## In4Al2Sb3As3 in No. 115
GAM results
ΔE_f: 0.07 eV atom⁻¹

## CaFeNiSi2 in No. 119
WC results
remark: doubtful: it includes the strain energy of another functional's geometry
ΔE_f: -0.61 eV atom⁻¹

## Si4CSn3 in No. 160
TPSS results
remark: doubtful: it includes the strain energy of another functional's geometry
ΔE_f: 0.58 eV atom⁻¹

## Sn4S3Te in C2/c
vdW-DF-cx results
remark: doubtful: it includes the strain energy of another functional's geometry
ΔE_f: -0.54 eV atom⁻¹

## BaNbAs2 in R-3m
RPA@r²SCAN results
ΔE_f: -0.78 eV atom⁻¹

## AgCuIn2S4 in No. 121
N12 results
ΔE_f: -0.39 eV atom⁻¹

## Li2TiCl6 in P-31m
PET-OMAD-S+D3(BJ) (machine-learned potential) results
ΔE_f: -1.80 eV atom⁻¹

## CuAu5Ga2Bi2 in No. 156
PBEsol results
ΔE_f: -0.02 eV atom⁻¹

## Co3Sn2Sb in No. 123
HSE06 results
remark: doubtful: it includes the strain energy of another functional's geometry
ΔE_f: 0.23 eV atom⁻¹

## InGa4Sb2As3 in Imm2
r2SCAN results
ΔE_f: -0.32 eV atom⁻¹

## ZrPo in No. 194
HSE06 results
ΔE_f: -0.41 eV atom⁻¹

## WCoGe in Pnma
LAK results
remark: doubtful: it includes the strain energy of another functional's geometry
ΔE_f: 0.25 eV atom⁻¹